Calculated properties

At the r2SCAN+D4 level, C6H10Se6 [C2, no. 5] (under 6 GPa pressure) shows a calculated E_gap of 0.81 eV.